Simulation summary

PBE predicts that SnZrSrBaO6 (space group F-43m, no. 216) ((001)-plane biaxial strain: +2%, cell clamped out of plane) has a computed electronic band gap of 4.29 eV.
r2SCAN gives SnSi2Ge3 (space group P3m1) (+0.5% uniaxial strain along [0001]) an average volume per atom of 23.7 Å3/atom.
GW (G0W0 from PBE) gives ordered InP0.5As0.5 (space group P-4m2, no. 115) (-0.8% (110) biaxial strain) a computed electronic band gap of 0.64 eV.
LDA gives ordered Na0.5Li0.5Ta0.5Nb0.5O3 (space group R3, no. 146) a CBM effective mass of 1.06 m_e.
PBEsol predicts that Sr5Bi3 (space group P63/mcm) (-0.75% uniaxial strain along [11-20]) has an average lateral strain of 0.185 %.
PBE gives ordered PbZr0.5Hf0.5O3 (space group P4/mmm, no. 123) an a-axis lattice constant of 4.176 Å, a c-axis length of 8.353 Å, a density ρ of 8.893 g/cm³ and an average nearest-neighbor distance ⟨dNN⟩ of 2.258 Å.
r2SCAN predicts that HgCs2PBr6 (space group P4/mmm, no. 123) has an average volume per atom of 33.4 Å3/atom.
rev-vdW-DF2 predicts that Al2B4N5P (space group Cm, no. 8) (+1.6% (001) biaxial strain) has an E_strain of 5.336 meV/atom and an avg. in-plane stress (+ = tension) of 4.682 GPa.
LDA gives MgZnO2 (space group P3m1) (remark: doubtful: it includes the strain energy of another functional's geometry) an E_f of -2.29 eV atom⁻¹.
r2SCAN predicts that the titanium vanadium oxide TiVO4 (space group I4_1md, no. 109) (+2.25% (001) biaxial strain) has a net magnetic moment μ of 0.17 μ_B/atom.
PBE predicts that TaZr2SnSe3S5 (space group P3m1) (on the lattice of TaMo2SnSe3S5) has an electronic density of states near the Fermi level (within about 0.4 eV) of 0.497 states/eV per atom.
r2SCAN gives alpha-CoNaO2 an average volume per atom of 9.3 Å3/atom.
PBE gives Ni3Cu7Sn3 (space group P63) an average volume per atom of 13.8 Å3/atom.
PBE+U predicts that the thallium titanium chromium oxide Tl4TiCrO6 (space group C2/c, no. 15) has an E_f of -1.70 eV atom⁻¹.
r2SCAN+rVV10 predicts that Cd3SeTe2 (space group Imm2) (-0.75% biaxial strain in the (010) plane) has a computed direct band gap of 0.961 eV.
LDA gives IrCu (space group P-6m2) (-0.75% uniaxial strain along [1-100]) an electronic density of states near the Fermi level (within about 0.2 eV) of 1.186 states/eV per atom and an average electron speed at the Fermi level of 3.047 10⁵ m/s.